Computed values

CaPtTeO6 (space group P312)
functional: r²SCAN+U, scaled to measurement
r²SCAN+U emission energy Eem of Mn²⁺: 2.40 eV

SrAs (space group Immm)
functional: r2SCAN
modulus of elasticity in shear: 18 GPa
Young's modulus: 46 GPa

Ce2O(PO4)2 (space group Cmce)
functional: r²SCAN+U
formation energy per atom: -3.13 eV/atom

Cu8Cd7PdAl8S24 (space group P1)
functional: r²SCANh
theoretical density: 4.07 g/cm³
energy above the convex hull of competing phases: 57 meV per atom

In3Ga8CmF36 (space group P321)
functional: r2SCAN
remark: the magnetic order is undecided
maximum atomic magnetic moment μ_max: 6.35 Bohr magnetons
volume magnetization μ0M: 0.13 T
energy advantage of parallel spin alignment over the best alternative arrangement: 0.0 meV per magnetic atom

Be3TeSe2 (space group Cc)
functional: HSE06
calculated band gap Eg: 3.00 eV

X2-Y2SiO5 (space group C2/c)
functional: r2SCAN
bulk elastic modulus: 99 GPa
lab value: bulk modulus = 108 GPa (X2, ceramic)

Mn2GeSi4O12 (space group P1)
functional: r²SCAN+U+rVV10
cell volume per atom: 11.9 Å³/atom

GaO (space group Pbca)
functional: r2SCAN
theoretical density: 4.96 g/cm³
energy above the convex hull of competing phases: -31 meV per atom
crystal binding energy relative to isolated atoms: 4.57 eV/atom

mullite-type Bi2Ga4O9, (010) facet
functional: r2SCAN
surface energy γ: 0.79 J/m²

Th3SnO7 (space group P4/nmm), Th-site Y (Y_Th)
functional: the study of a defect (r²SCAN+rVV10, against HSE06's band edges, with one trapped carrier's self-interaction removed)
formation energy of the defect with the Fermi level at mid-gap, under growth conditions that favour it: 0.21 eV

Cs2Nb7O18 (space group P-3m1)
functional: r2SCAN
remark: the magnetic order is undecided
maximum atomic magnetic moment μ_max: 0.08 Bohr magnetons
volume magnetization μ0M: 0.01 T
abs(P(EF)): 25 %

Y6In2HfN9 (space group P-31m), (11-21) facet
functional: r2SCAN
surface energy γ: 1.27 J/m²

LuScP2 (space group P4/mmm)
functional: r2SCAN
calculated band gap Eg: 0.00 eV

RbCu2VSe2S2 (space group Ama2)
functional: r2SCAN
cell volume per atom: 24.1 Å³/atom

Ru3Al (space group P6_3/mmc), (0001) facet, slab: large
functional: RPBE
adsorption energy of CO calculated with the RPBE functional: -1.82 eV

Mn5Ge (space group Cmmm)
functional: r2SCAN
remark: the magnetic order is undecided
maximum atomic magnetic moment μ_max: 3.72 Bohr magnetons
volume magnetization μ0M: 0.33 T
abs(P(EF)): 2 %

RbYTe4 (space group P4/nbm), (110) facet
functional: r²SCAN+rVV10
surface energy γ: 0.46 J/m²

Ag3In2(PO4)3 (space group R-3c)
functional: HSE06
calculated minimum direct band gap: 3.92 eV
theoretical density: 4.99 g/cm³

Ba7Ca8AgO16 (space group Pm)
functional: r2SCAN
maximum atomic magnetic moment μ_max: 0.30 Bohr magnetons
volume magnetization μ0M: 0.00 T
energy advantage of parallel spin alignment over the best alternative arrangement: -4 meV per magnetic atom

Zn20Ge2Si18AsN39 (space group P1)
functional: an optimally tuned hybrid (PBE-based)
short-range HFX fraction αSR (tuned): 33.2 %
Wannier spread Ω of the orbital used for tuning: 2.49 Å²

MgZn5O6 (space group C2/m)
functional: r2SCAN
calculated band gap Eg: 1.98 eV

Sc3SnB5 (space group P-6m2)
functional: PBEsol
cell volume per atom: 12.0 Å³/atom

Ca2Tl2In2N (space group P-3m1)
functional: RPA on RPBE's orbitals, for r²SCAN's lowest face
surface energy in the random phase approximation: 0.48 J/m²